Task: estimate the r2SCAN result for a (11-20) slab of Mg3WO6 [R-3] (top layer a half layer of Mg, then O).
Answer: energy of filled surface states above the top of the valence band 0.12 eV, energy of the lowest unoccupied surface state below the CBM 0.27 eV and direction-averaged surface stress (tensile positive) -0.4 N/m

Task: estimate the r2SCAN result for a (10-1) slab of Y5ZrN6 [C2/m] (top layer N, then Y5ZrN4).
Answer: E_vac − EF 1.88 eV

Task: estimate the r²SCAN+U+rVV10 result for CrH2P3O10·2H2O [P2/c].
Answer: theoretical bandgap 3.79 eV

Task: estimate the r²SCAN with HSE06 band edges result for a Li atom occupying a Cd lattice site (Li_Cd) in Cu2CdSiSeS3 [Cm] (in the growth that favours it most).
Answer: formation energy for EF in the middle of the band gap -0.11 eV